DFT results

Compound, Symmetry, System, Functional, Remark, Maximum zone-center phonon frequency (no LO-TO splitting) [cm^-1]
Si4Ta3Te4Zr, I4mm, "+2.4% biaxial strain in (001), no Poisson relaxation", r2SCAN+D3(BJ), without LO-TO splitting, 391